Relaxed structures from a DFT study of these cases:
- an O vacancy with added F near the interface of SiO2 on Si0.75Ge0.25(001) strained to Si
- an O vacancy near the interface of SiO2 on Si0.75Ge0.25(001) strained to Si

They can include metastable forms and reference structures, such as a clean host or a free molecule. Learned potentials proposed many of the starting structures, and made any amorphous part.

A periodic cell (FGe20H6O68Si113, charge +1), relaxed in r2SCAN:
208
Lattice="10.8886 0 0 0 10.8886 0 0.5327 0.1803 30.2467" pbc="T T T"
O 2.83 8.198 0.146
O 8.344 2.711 0.241
Si 4.419 4.114 0.628
Si 1.672 7.103 0.584
Si 3.951 9.32 0.618
Si 1.297 1.282 0.703
Si 7.467 7.378 0.748
Si 9.158 9.103 0.736
Si 7.266 1.567 0.751
Si 9.459 3.78 0.824
Si 2.828 5.416 1.834
Si 5.596 8.204 1.93
Si 2.843 0.041 1.96
Si 5.699 2.77 2.044
Si 8.337 5.525 1.955
Si 0.111 8.204 1.956
Si 8.307 10.851 2.083
Si 0.063 2.611 2.169
Si 4.218 6.777 3.246
Si 4.23 1.406 3.313
Si 1.516 4.074 3.307
Si 1.485 9.556 3.331
Si 7.016 4.153 3.385
Si 9.715 6.807 3.363
Si 6.866 9.553 3.395
Si 9.628 1.279 3.507
Si 2.886 8.174 4.64
Si 2.891 2.763 4.697
Ge 0.154 5.412 4.747
Ge 5.548 5.448 4.729
Si 8.312 8.189 4.696
Si 8.326 2.758 4.767
Ge 0.139 10.822 4.828
Ge 5.522 10.912 4.775
Ge 1.533 1.398 6.136
Si 4.205 4.081 6.142
Ge 1.55 6.836 6.114
Ge 6.958 6.843 6.13
Si 4.168 9.502 6.126
Ge 6.944 1.412 6.161
Si 9.676 4.062 6.166
Si 9.623 9.479 6.176
Si 0.14 2.727 7.543
Si 5.561 2.759 7.535
Si 2.881 5.449 7.525
Si 8.316 5.433 7.506
Si 5.558 8.197 7.513
Si 11.018 8.155 7.516
Si 2.858 10.876 7.516
Si 8.305 10.888 7.531
Si 4.198 1.382 8.856
Si 9.649 1.372 8.902
Si 1.526 4.071 8.88
Si 6.962 4.086 8.884
Si 4.217 6.833 8.892
Si 9.663 6.795 8.866
Si 1.489 9.517 8.871
Si 6.93 9.537 8.881
Si 8.309 8.166 10.207
Si 2.893 2.738 10.255
Si 8.309 2.748 10.277
Ge 5.584 5.441 10.273
Ge 11.013 5.405 10.255
Si 2.863 8.204 10.256
Ge 5.538 10.913 10.256
Ge 11.005 10.859 10.28
Si 9.606 9.479 11.636
Ge 1.543 1.369 11.664
Ge 6.903 1.417 11.693
Si 4.231 4.067 11.674
Si 9.665 4.065 11.688
Ge 1.521 6.801 11.652
Ge 6.985 6.834 11.68
Si 4.178 9.569 11.666
Si 11.039 2.709 13.029
Si 2.919 5.435 13.039
Si 10.95 8.11 12.996
Si 5.573 8.245 12.984
Si 8.235 10.827 12.981
Si 5.542 2.785 13.149
Si 8.341 5.433 13.079
Si 2.869 10.901 13.119
Si 9.616 1.289 14.251
Si 4.275 6.883 14.342
Si 1.425 9.44 14.311
Si 1.56 4.06 14.37
Si 6.891 9.532 14.426
Si 4.2 1.407 14.545
Si 6.99 4.129 14.49
Si 9.643 6.814 14.478
Si 10.92 10.771 15.592
Si 8.375 2.646 15.705
Si 2.852 8.184 15.682
Ge 11.056 5.371 15.778
Ge 5.824 5.803 15.817
Si 8.289 8.232 15.805
Si 2.986 2.939 15.908
Ge 5.592 10.92 15.909
O 1.093 0.923 16.301
Si 4.35 4.48 16.947
Si 10.062 3.61 17.005
Si 1.705 6.653 17.019
Si 3.971 9.627 17.113
Si 9.446 9.764 17.099
Si 7.313 1.155 17.168
O 2.307 2.685 17.438
Si 0.811 2.019 17.465
Ge 6.966 7.205 17.523
F 3.017 5.583 17.62
O 8.389 10.903 17.663
H 3.011 10.535 17.799
O 5.027 3.954 18.308
H 9.645 4.017 18.357
O 1.124 7.184 18.427
O 10.037 8.958 18.404
O 6.818 2.009 18.469
Si 5.348 8.576 18.628
O 0.34 1.208 18.777
Si 6.332 3.405 19.121
O 7.541 4.489 19.14
O 9.609 6.418 19.191
Si 10.65 7.671 19.183
Si 8.026 6.034 19.399
O 5.956 9.859 19.464
O 4.743 7.534 19.749
Si 10.933 1.238 20.37
O 5.815 3.15 20.604
O 9.341 1.168 20.714
O 11.086 8.142 20.657
O 0.666 2.619 20.897
O 4.671 0.803 21.005
O 7.772 6.332 20.98
Si 5.654 10.416 20.968
O 0.724 10.782 20.98
O 3.248 2.964 21.243
Si 4.563 7.67 21.37
Si 4.71 2.354 21.477
O 1.597 4.976 21.628
Si 10.961 9.441 21.625
O 7.056 10.888 21.586
O 3.04 7.268 21.718
Si 8.614 0.245 21.85
Si 1.776 3.357 21.805
O 4.935 9.2 21.771
O 9.375 9.702 21.852
O 5.53 6.666 22.169
Si 7.025 6.112 22.417
Si 2.339 6.074 22.562
O 7.002 4.549 22.856
O 5.221 2.533 22.999
O 0.811 9.159 23.02
O 8.771 0.959 23.279
O 1.51 2.834 23.303
O 3.489 5.247 23.341
O 7.691 6.973 23.609
O 1.351 6.69 23.67
Si 6.223 3.503 23.834
H 1.958 3.237 24.056
Si 0.668 8.057 24.195
O 10.014 7.744 24.455
Si 8.112 1.203 24.73
O 7.229 2.56 24.667
O 5.361 4.372 24.891
Si 3.934 5.121 24.884
Si 8.586 7.221 24.94
O 7.203 10.798 25.134
O 2.763 4.2 25.534
O 1.345 8.602 25.535
O 4.052 6.579 25.553
O 8.734 5.813 25.741
O 9.336 1.433 25.756
O 7.972 8.37 25.909
O 5.452 8.831 25.936
Si 6.895 9.56 26.146
H 2.82 10.594 26.052
O 0.767 2.699 26.382
Si 4.553 7.67 26.646
Si 2.148 9.442 26.661
Si 2.044 3.575 26.842
Si 10.168 2.243 26.875
O 9.363 3.615 27.214
Si 8.977 5.193 27.22
O 3.261 8.414 27.281
O 3.122 2.626 27.576
O 5.289 4.167 27.647
O 6.936 10.195 27.642
O 1.64 4.803 27.801
O 5.41 6.846 27.757
O 1.11 9.976 27.783
O 10.189 6.04 27.918
O 5.383 1.46 27.96
O 10.365 1.205 28.11
O 7.609 5.368 28.054
Si 4.576 2.83 28.246
Si 6.027 5.457 28.325
Si 6.165 0.247 28.71
Si 0.59 5.547 28.775
Si 11.034 10.78 28.801
O 9.925 9.755 29.405
O 1.389 6.752 29.498
O 5.114 10.209 29.528
H 7.717 7.326 29.559
O 7.234 0.948 29.692
O 4.432 3.122 29.836
O 10.934 4.469 29.841
O 5.773 5.375 29.932
H 2.352 2.407 29.96
O 0.966 0.346 30.115

A periodic cell (FGe20H6O68Si113, charge -1), relaxed in r2SCAN:
208
Lattice="10.8886 0 0 0 10.8886 0 0.5327 0.1803 30.2467" pbc="T T T"
O 2.818 8.202 0.143
O 8.331 2.711 0.239
Si 4.4 4.121 0.626
Si 1.659 7.108 0.589
Si 3.938 9.324 0.622
Si 1.277 1.29 0.701
Si 7.452 7.382 0.75
Si 9.142 9.106 0.738
Si 7.251 1.57 0.754
Si 9.44 3.785 0.834
Si 2.814 5.421 1.839
Si 5.582 8.209 1.934
Si 2.825 0.047 1.955
Si 5.681 2.774 2.039
Si 8.318 5.529 1.958
Si 0.096 8.207 1.956
Si 8.293 10.854 2.085
Si 0.05 2.619 2.172
Si 4.215 1.407 3.312
Si 1.505 4.079 3.313
Si 4.207 6.781 3.251
Si 1.472 9.56 3.33
Si 6.999 4.154 3.386
Si 9.7 6.809 3.364
Si 6.854 9.555 3.4
Si 9.618 1.282 3.508
Si 2.873 8.179 4.642
Si 2.88 2.764 4.701
Ge 5.537 5.451 4.735
Si 8.3 8.189 4.701
Ge 5.51 0.028 4.778
Si 8.314 2.76 4.768
Ge 0.14 5.418 4.75
Ge 0.13 10.826 4.831
Ge 1.526 1.399 6.144
Si 4.196 4.081 6.146
Ge 1.535 6.844 6.115
Ge 6.95 6.841 6.138
Si 4.157 9.505 6.13
Ge 6.934 1.414 6.164
Si 9.665 4.063 6.169
Si 9.616 9.479 6.177
Si 11.019 2.73 7.547
Si 5.553 2.76 7.542
Si 8.309 5.432 7.517
Si 2.868 5.455 7.518
Si 5.548 8.197 7.517
Si 11.008 8.161 7.523
Si 2.85 10.876 7.527
Si 8.299 10.887 7.528
Si 4.195 1.38 8.867
Si 9.644 1.365 8.901
Si 1.52 4.081 8.875
Si 6.955 4.083 8.895
Si 4.198 6.834 8.89
Si 9.657 6.797 8.876
Si 1.481 9.52 8.885
Si 6.927 9.537 8.88
Si 8.298 8.168 10.217
Si 8.307 2.733 10.281
Si 2.887 2.751 10.251
Ge 5.562 5.442 10.267
Ge 11.015 5.41 10.261
Si 2.856 8.203 10.271
Ge 5.544 10.908 10.263
Ge 10.999 10.867 10.295
Si 9.601 9.478 11.649
Ge 1.536 1.401 11.664
Ge 6.909 1.403 11.711
Si 4.228 4.065 11.684
Si 9.667 4.054 11.677
Ge 1.519 6.798 11.675
Ge 6.948 6.84 11.671
Si 4.183 9.568 11.675
Si 8.311 5.416 13.017
Si 10.942 8.112 13.01
Si 5.557 8.239 13.022
Si 8.238 10.821 13.016
Si 11.044 2.733 13.056
Si 2.928 5.43 13.058
Si 2.876 10.931 13.089
Si 5.545 2.775 13.16
Si 9.635 1.287 14.274
Si 1.469 9.463 14.267
Si 1.57 4.083 14.413
Si 9.612 6.745 14.418
Si 4.268 6.868 14.392
Si 7.008 4.121 14.48
Si 6.9 9.51 14.471
Si 4.198 1.411 14.566
Si 10.932 10.712 15.595
Si 8.396 2.648 15.715
Si 2.777 8.137 15.682
Ge 11.103 5.475 15.777
Ge 5.818 5.738 15.814
Si 8.347 8.179 15.795
Si 3.022 2.978 15.931
Ge 5.6 10.917 15.942
O 1.079 0.889 16.303
Si 0.856 7.513 16.831
Si 10.105 3.667 16.951
Si 4.367 4.479 17.056
Si 3.952 9.574 17.076
Si 9.571 9.602 17.126
Si 7.408 1.088 17.184
Si 0.81 2.022 17.429
O 2.321 2.643 17.435
Ge 6.985 7.155 17.495
O 8.469 10.811 17.564
H 3.038 10.486 17.823
F 3.373 5.438 17.869
O 5.244 3.687 18.166
H 9.69 4.038 18.316
O 1.023 7.315 18.491
O 7.055 1.872 18.587
Si 5.351 8.531 18.589
O 9.838 9.004 18.668
O 11.218 1.226 18.761
Si 6.471 3.282 19.116
O 7.621 4.425 19.206
O 9.589 6.401 19.33
Si 10.579 7.7 19.318
Si 8.012 6 19.41
O 5.927 9.842 19.433
O 4.792 7.511 19.767
Si 10.924 1.239 20.341
O 5.863 3.101 20.593
O 9.335 1.189 20.713
O 11.024 8.117 20.824
O 0.672 2.606 20.897
Si 5.635 10.411 20.921
O 4.643 0.797 20.992
O 7.666 6.334 20.981
O 0.699 10.784 20.985
O 3.267 3.002 21.213
Si 4.717 2.352 21.439
Si 4.553 7.681 21.36
O 1.572 4.982 21.614
O 7.033 10.893 21.551
O 3.019 7.294 21.7
Si 10.933 9.477 21.689
Si 8.579 0.291 21.838
Si 1.786 3.364 21.77
O 4.921 9.213 21.763
O 9.359 9.769 21.962
O 5.473 6.694 22.248
Si 6.969 6.123 22.422
Si 2.302 6.103 22.52
O 6.959 4.563 22.887
O 5.193 2.533 22.985
O 0.796 9.246 23.101
O 8.674 1.063 23.252
O 1.546 2.84 23.28
O 3.437 5.277 23.334
O 1.314 6.722 23.634
O 7.671 6.975 23.614
Si 6.166 3.51 23.837
H 1.986 3.275 24.017
Si 0.649 8.076 24.202
O 9.995 7.758 24.47
Si 8.058 1.243 24.721
O 7.15 2.583 24.725
O 5.292 4.377 24.891
Si 3.884 5.152 24.867
Si 8.565 7.23 24.932
O 7.185 10.81 25.13
O 2.709 4.244 25.533
O 4.019 6.603 25.553
O 1.323 8.548 25.578
O 9.3 1.46 25.737
O 8.718 5.826 25.746
O 7.949 8.376 25.911
O 5.432 8.846 25.938
H 2.78 10.577 26.029
Si 6.878 9.572 26.139
O 0.744 2.701 26.384
Si 4.537 7.682 26.645
Si 2.125 9.431 26.667
Si 2.019 3.585 26.834
Si 10.14 2.248 26.862
O 9.348 3.625 27.217
Si 8.964 5.205 27.22
O 3.257 8.431 27.3
O 3.115 2.639 27.547
O 5.29 4.169 27.643
O 6.921 10.206 27.636
O 5.401 6.85 27.745
O 1.621 4.794 27.819
O 1.097 9.984 27.79
O 10.178 6.048 27.918
O 5.361 1.464 27.963
O 10.331 1.199 28.089
O 7.6 5.378 28.06
Si 4.561 2.84 28.237
Si 6.016 5.463 28.322
Si 6.15 0.252 28.711
Si 0.574 5.552 28.783
Si 11.008 10.786 28.798
O 9.904 9.756 29.4
O 1.378 6.758 29.497
O 5.104 10.21 29.526
H 7.704 7.335 29.559
O 7.221 0.956 29.686
O 4.403 3.139 29.823
O 10.91 4.479 29.847
H 2.331 2.406 29.948
O 5.753 5.384 29.926
O 0.931 0.366 30.11

A periodic cell (FGe20H6O68Si113, charge +1), relaxed in HSE06:
208
Lattice="10.8886 0 0 0 10.8886 0 0.5327 0.1803 30.2467" pbc="T T T"
O 2.828 8.194 0.179
O 8.331 2.715 0.276
Si 4.417 4.124 0.642
Si 1.671 7.098 0.61
Si 3.946 9.316 0.646
Si 1.292 1.273 0.719
Si 7.256 1.567 0.774
Si 7.469 7.38 0.782
Si 9.159 9.108 0.761
Si 9.449 3.78 0.853
Si 2.831 5.421 1.858
Si 2.829 0.031 1.982
Si 8.33 5.525 1.985
Si 0.106 8.2 1.975
Si 5.593 8.204 1.954
Si 5.687 2.77 2.058
Si 8.3 10.852 2.102
Si 0.06 2.606 2.183
Si 4.217 1.405 3.325
Si 1.514 4.071 3.317
Si 4.214 6.78 3.267
Si 7.004 4.15 3.402
Si 9.709 6.808 3.382
Si 1.477 9.549 3.351
Si 6.862 9.553 3.41
Si 9.621 1.281 3.522
Si 2.884 2.763 4.708
Ge 5.54 5.447 4.745
Si 2.88 8.173 4.656
Si 8.305 8.191 4.708
Si 8.319 2.758 4.777
Ge 0.15 5.41 4.756
Ge 0.129 10.82 4.841
Ge 5.513 10.913 4.785
Ge 1.525 1.399 6.146
Ge 1.543 6.834 6.126
Ge 6.951 6.843 6.141
Si 4.16 9.503 6.137
Ge 6.936 1.412 6.17
Si 4.195 4.08 6.154
Si 9.668 4.061 6.174
Si 9.613 9.478 6.189
Si 5.552 2.759 7.541
Si 2.873 5.447 7.534
Si 8.31 5.431 7.512
Si 5.549 8.198 7.52
Si 11.008 8.154 7.522
Si 2.85 10.875 7.523
Si 8.296 10.888 7.538
Si 11.017 2.728 7.55
Si 4.189 1.383 8.859
Si 9.638 1.373 8.905
Si 1.516 4.07 8.883
Si 6.954 4.085 8.885
Si 4.206 6.835 8.896
Si 9.653 6.795 8.869
Si 1.48 9.516 8.872
Si 6.921 9.538 8.885
Si 8.3 8.166 10.206
Si 2.883 2.738 10.253
Si 8.298 2.748 10.278
Ge 5.575 5.441 10.27
Ge 11.004 5.407 10.256
Si 2.852 8.205 10.256
Ge 5.529 10.915 10.257
Ge 10.994 10.859 10.277
Si 9.595 9.479 11.633
Ge 1.534 1.368 11.659
Ge 6.893 1.42 11.696
Si 4.22 4.067 11.668
Si 9.653 4.067 11.683
Ge 1.51 6.804 11.655
Ge 6.974 6.835 11.676
Si 4.164 9.57 11.662
Si 11.027 2.712 13.018
Si 2.912 5.434 13.032
Si 10.937 8.116 12.995
Si 5.558 8.247 12.975
Si 8.226 10.824 12.978
Si 5.526 2.788 13.146
Si 8.329 5.433 13.071
Si 2.858 10.901 13.114
Si 9.61 1.292 14.239
Si 4.262 6.885 14.333
Si 1.415 9.446 14.308
Si 1.548 4.059 14.354
Si 6.875 9.531 14.415
Si 4.183 1.407 14.539
Si 6.975 4.133 14.478
Si 9.625 6.818 14.466
Si 10.906 10.776 15.585
Si 8.362 2.646 15.68
Si 2.842 8.186 15.672
Ge 11.043 5.373 15.75
Ge 5.814 5.809 15.805
Si 8.262 8.228 15.793
Si 2.962 2.937 15.896
Ge 5.579 10.918 15.897
O 1.067 0.914 16.32
Si 4.335 4.477 16.927
Si 10.044 3.617 16.975
Si 1.689 6.653 17.003
Si 7.302 1.159 17.146
Si 3.964 9.623 17.106
Si 9.421 9.762 17.072
O 2.284 2.692 17.421
Si 0.789 2.032 17.461
Ge 6.949 7.205 17.523
F 2.998 5.585 17.593
O 8.375 10.906 17.633
H 3.005 10.536 17.784
O 5.021 3.953 18.281
H 9.614 4.041 18.316
O 6.811 2.021 18.441
O 1.097 7.182 18.402
O 10.015 8.949 18.366
Si 5.333 8.58 18.634
O 11.202 1.259 18.789
Si 6.318 3.407 19.104
O 7.524 4.492 19.136
O 9.591 6.426 19.192
Si 10.631 7.678 19.161
Si 8.013 6.032 19.402
O 5.93 9.867 19.463
O 4.74 7.543 19.762
Si 10.915 1.267 20.381
O 5.789 3.146 20.579
O 11.075 8.169 20.623
O 9.327 1.196 20.736
O 0.651 2.638 20.921
O 4.652 0.808 21.004
O 7.761 6.322 20.981
Si 5.638 10.425 20.965
O 0.704 10.803 20.969
O 3.232 2.971 21.252
Si 4.563 7.683 21.38
Si 4.694 2.358 21.468
Si 10.942 9.458 21.601
O 7.042 10.898 21.572
O 1.593 4.986 21.655
O 3.046 7.269 21.727
Si 8.597 0.251 21.849
Si 1.767 3.368 21.824
O 4.922 9.215 21.774
O 9.357 9.712 21.821
O 5.543 6.7 22.186
Si 7.028 6.121 22.425
Si 2.335 6.09 22.578
O 6.978 4.563 22.867
O 5.216 2.538 22.982
O 0.783 9.172 22.995
O 8.749 0.931 23.291
O 1.508 2.841 23.319
O 3.479 5.266 23.364
O 7.724 6.968 23.609
O 1.346 6.721 23.672
Si 6.205 3.503 23.832
H 1.943 3.249 24.073
Si 0.665 8.09 24.189
O 10.022 7.773 24.49
Si 8.097 1.206 24.738
O 7.216 2.558 24.652
O 5.333 4.347 24.898
Si 3.923 5.12 24.902
Si 8.594 7.236 24.951
O 7.187 10.812 25.166
O 1.366 8.664 25.501
O 2.741 4.217 25.553
O 4.065 6.572 25.573
O 9.325 1.456 25.751
O 8.747 5.836 25.761
O 7.956 8.382 25.906
O 5.442 8.832 25.966
H 2.841 10.624 26.11
Si 6.881 9.567 26.167
O 0.762 2.699 26.403
Si 4.544 7.667 26.666
Si 2.148 9.459 26.67
Si 10.158 2.247 26.879
Si 2.034 3.579 26.86
O 9.361 3.624 27.219
Si 8.979 5.202 27.234
O 3.241 8.406 27.28
O 3.124 2.64 27.585
O 5.302 4.164 27.666
O 6.917 10.197 27.664
O 1.625 4.791 27.831
O 5.395 6.843 27.78
O 1.089 9.968 27.784
O 10.187 6.038 27.944
O 5.369 1.462 27.999
O 10.345 1.194 28.101
O 7.607 5.383 28.058
Si 4.572 2.84 28.265
Si 6.027 5.46 28.341
Si 6.155 0.248 28.738
Si 0.583 5.542 28.804
Si 11.024 10.78 28.804
O 9.926 9.759 29.431
O 1.392 6.737 29.53
H 7.723 7.319 29.596
O 5.113 10.211 29.563
O 7.225 0.949 29.717
O 4.413 3.148 29.848
O 10.918 4.476 29.873
O 5.78 5.376 29.947
H 2.381 2.401 30.001
O 0.965 0.363 30.102

A periodic cell (FGe20H6O68Si113, net moment 1 μB), relaxed in HSE06:
208
Lattice="10.8886 0 0 0 10.8886 0 0.5327 0.1803 30.2467" pbc="T T T"
O 2.815 8.202 0.182
O 8.317 2.722 0.277
Si 4.404 4.129 0.645
Si 1.66 7.104 0.616
Si 1.28 1.283 0.723
Si 3.932 9.326 0.654
Si 7.243 1.574 0.779
Si 7.455 7.391 0.787
Si 9.148 9.118 0.765
Si 9.434 3.788 0.857
Si 2.82 5.428 1.864
Si 2.813 0.041 1.989
Si 8.315 5.533 1.987
Si 0.093 8.207 1.98
Si 5.579 8.214 1.961
Si 5.672 2.776 2.063
Si 8.287 10.86 2.108
Si 0.043 2.613 2.187
Si 4.202 1.414 3.333
Si 1.499 4.08 3.323
Si 4.2 6.79 3.275
Si 6.989 4.16 3.406
Si 9.692 6.817 3.386
Si 1.462 9.558 3.358
Si 6.848 9.563 3.419
Si 9.605 1.29 3.53
Si 2.869 2.772 4.717
Si 2.864 8.184 4.664
Si 8.291 8.199 4.716
Ge 5.499 0.036 4.795
Si 8.302 2.769 4.785
Ge 0.134 5.42 4.763
Ge 5.526 5.457 4.753
Ge 0.115 10.83 4.849
Ge 1.523 6.848 6.133
Si 4.144 9.515 6.147
Ge 1.51 1.409 6.156
Ge 6.92 1.425 6.182
Si 4.179 4.091 6.163
Si 9.652 4.073 6.183
Ge 6.936 6.853 6.152
Si 9.599 9.488 6.196
Si 8.294 5.442 7.525
Si 2.855 5.461 7.539
Si 5.532 8.209 7.53
Si 10.992 8.167 7.536
Si 2.836 10.888 7.537
Si 8.283 10.897 7.545
Si 11.001 2.739 7.559
Si 5.535 2.773 7.554
Si 4.173 1.398 8.875
Si 9.623 1.383 8.913
Si 1.5 4.086 8.889
Si 6.937 4.098 8.902
Si 4.184 6.849 8.903
Si 9.636 6.808 8.883
Si 1.465 9.531 8.888
Si 6.906 9.55 8.892
Si 8.278 8.178 10.219
Si 2.866 2.76 10.265
Si 8.282 2.751 10.289
Ge 10.988 5.418 10.267
Ge 5.546 5.456 10.28
Si 2.839 8.221 10.273
Ge 5.521 10.929 10.269
Ge 10.981 10.878 10.294
Si 9.577 9.493 11.641
Ge 1.52 1.395 11.676
Ge 6.877 1.431 11.72
Si 4.204 4.08 11.692
Si 9.637 4.069 11.689
Ge 1.498 6.811 11.665
Ge 6.938 6.853 11.686
Si 4.158 9.59 11.677
Si 11.019 2.737 13.046
Si 10.922 8.129 12.992
Si 5.536 8.265 13.008
Si 8.213 10.834 13.002
Si 8.28 5.418 13.051
Si 2.9 5.454 13.056
Si 2.87 10.943 13.121
Si 5.51 2.798 13.174
Si 9.59 1.312 14.263
Si 1.428 9.473 14.269
Si 1.534 4.093 14.388
Si 9.572 6.808 14.409
Si 4.233 6.913 14.369
Si 6.943 4.151 14.511
Si 6.852 9.558 14.454
Si 4.161 1.454 14.598
Si 10.911 10.764 15.549
Si 8.325 2.647 15.719
Ge 10.993 5.427 15.718
Si 2.782 8.198 15.681
Ge 5.731 5.788 15.841
Si 8.238 8.182 15.767
Si 2.968 3.031 15.963
Ge 5.569 10.956 15.967
O 1.051 0.873 16.342
Si 10.05 3.636 16.932
Si 1.69 6.606 16.975
Si 9.474 9.664 17.007
Si 4.414 4.415 17.121
Si 3.952 9.6 17.116
Si 7.38 1.101 17.234
Si 0.764 2.026 17.44
O 2.256 2.671 17.445
Ge 6.954 7.155 17.514
O 8.433 10.794 17.571
O 5.531 3.469 17.832
H 3.024 10.499 17.854
H 9.671 4.055 18.289
O 10.074 8.892 18.319
F 3.683 5.108 18.372
O 1.139 7.124 18.425
Si 5.355 8.551 18.62
O 7.194 1.821 18.697
O 11.142 1.286 18.78
Si 6.54 3.254 19.065
Si 10.679 7.638 19.146
O 7.646 4.433 19.206
O 9.616 6.41 19.223
Si 8.044 6.004 19.4
O 5.96 9.848 19.447
O 4.772 7.545 19.78
Si 10.89 1.283 20.37
O 5.723 3.201 20.437
O 11.094 8.169 20.612
O 9.315 1.214 20.768
O 4.666 0.832 20.919
O 0.631 2.649 20.921
Si 5.639 10.436 20.926
O 0.687 10.816 20.949
O 7.739 6.351 20.966
O 3.213 2.978 21.213
Si 4.689 2.386 21.367
Si 4.565 7.71 21.38
Si 10.934 9.461 21.567
O 7.025 10.905 21.584
O 1.581 5 21.652
O 3.048 7.29 21.73
Si 8.586 0.238 21.843
Si 1.76 3.38 21.799
O 4.896 9.255 21.758
O 9.343 9.699 21.783
O 5.543 6.754 22.23
Si 7.026 6.153 22.411
Si 2.328 6.108 22.561
O 6.974 4.591 22.85
O 5.236 2.562 22.88
O 0.757 9.194 22.98
O 8.755 0.876 23.307
O 1.523 2.849 23.301
O 3.466 5.278 23.354
O 7.749 6.979 23.601
O 1.339 6.742 23.66
Si 6.196 3.506 23.775
H 1.95 3.275 24.049
Si 0.665 8.115 24.172
O 10.032 7.795 24.526
O 7.202 2.553 24.596
Si 8.08 1.203 24.726
O 5.311 4.312 24.865
Si 3.918 5.115 24.884
Si 8.597 7.25 24.95
O 7.159 10.826 25.184
O 2.729 4.229 25.549
O 1.388 8.702 25.47
O 4.081 6.558 25.572
O 9.295 1.476 25.753
O 8.742 5.85 25.765
O 7.943 8.391 25.904
O 5.428 8.835 25.974
Si 6.866 9.572 26.173
H 2.862 10.637 26.152
O 0.75 2.705 26.398
Si 4.536 7.661 26.665
Si 2.149 9.465 26.67
Si 10.144 2.256 26.874
Si 2.023 3.587 26.852
O 9.357 3.636 27.224
Si 8.972 5.215 27.236
O 3.225 8.39 27.276
O 3.115 2.649 27.578
O 5.298 4.168 27.663
O 6.902 10.195 27.674
O 1.61 4.794 27.829
O 5.386 6.847 27.787
O 1.075 9.963 27.777
O 5.356 1.467 27.999
O 10.179 6.049 27.951
O 10.337 1.195 28.09
O 7.599 5.39 28.061
Si 4.562 2.847 28.261
Si 6.02 5.463 28.343
Si 6.141 0.254 28.743
Si 0.574 5.546 28.808
Si 11.017 10.784 28.798
O 9.918 9.77 29.434
O 1.385 6.738 29.533
H 7.707 7.333 29.6
O 5.096 10.222 29.569
O 7.211 0.957 29.719
O 4.401 3.157 29.843
O 10.906 4.48 29.875
O 5.772 5.377 29.948
H 2.371 2.419 30.013
O 0.967 0.375 30.086
